Calculated properties

1. HfTi2SiC4 (P3m1), -0.8% biaxial strain in the (0001) plane: r2SCAN+D3(BJ)-ATM lowest optical phonon at the zone centre (negative if imaginary) 70.24 cm⁻¹
2. B27-TiB: r²SCAN lowest optical phonon at the zone centre (negative if imaginary) 256.5 cm⁻¹
3. SnGe4C (No. 119), P = 3 GPa: r²SCAN lowest optical phonon at the zone centre (negative if imaginary) 54.34 cm⁻¹
4. TiV3CN3 (Pm-3m): HSEsol lowest optical phonon at the zone centre (negative if imaginary) 194.7 cm⁻¹
5. Zr3Co4Ge4 (No. 71), biaxially strained by -2.4% in the (001) plane, cell otherwise fixed: r²SCAN lowest optical phonon at the zone centre (negative if imaginary) 107.7 cm⁻¹
6. Ti3Fe2Zn (No. 123), P = 2.5 GPa: HSE06 lowest optical phonon at the zone centre (negative if imaginary) 122.3 cm⁻¹
7. BaPdPt2O6 (No. 65), using the SrPdPt2O6 cell parameters: MACE-MPA-0 (machine-learned potential) lowest optical phonon at the zone centre (negative if imaginary) 69.65 cm⁻¹
8. ZrS3 (P21/m), -1% uniaxial strain along [100]: PET-OMat-S+D3(BJ) (machine-learned potential) lowest optical phonon at the zone centre (negative if imaginary) 72.45 cm⁻¹
9. Zn2ZrO4 (No. 227): PET-MAD-S 1.6 (machine-learned potential) lowest optical phonon at the zone centre (negative if imaginary) 115.8 cm⁻¹, mean lattice thermal conductivity at 300 K 7.717 W/(m K), mean lattice thermal conductivity at 300 K with a single isotope of each element 7.797 W/(m K)
10. Ta2V5 (No. 139): PBEsol lowest optical phonon at the zone centre (negative if imaginary) 48.25 cm⁻¹
11. HfCuGe (No. 194): PET-OMat-S (machine-learned potential) lowest optical phonon at the zone centre (negative if imaginary) 73.30 cm⁻¹
12. K4ZnSb2 (R-3m), +2% biaxial strain in the (10-10) plane, other dimensions held: HSE06 lowest optical phonon at the zone centre (negative if imaginary) 26.69 cm⁻¹